DFT results

4H-SiC (P63mc), Ru on Si's site, 4H polytype, charge +1, spin 1/2, on the hexagonal site of Si, about C1 symmetry, nucleus: Si with 4 C at 1.88 to 1.91 Å, 3.11 Å from the atom with the most spin by HSE06 (remark: sensitive to the k-mesh) => Voronoi spin population of the atom 0.018 electrons, net s-electron spin within the atom's projector augmented-wave sphere 0.003 electrons, atomic p spin population ρp (PAW sphere) 0.012 electrons, d-orbital spin population in the atom's PAW sphere 0.001 electrons
ordered Hf0.5Zr0.5O2 (Pc), substitutional Ti impurity at the Hf site complexed with a substitutional Sc impurity at the Hf site, polar orthorhombic phase, Hf and Zr in alternate (001) planes, charge 0, spin 1/2, about C1 symmetry, nucleus: Zr with 7 O at 2.03 to 2.26 Å, 3.16 Å from the atom with the most spin by PBEsol on HSE06 geometries (remark: a lower, rearranged state exists) => Voronoi spin population of the atom -0.003 electrons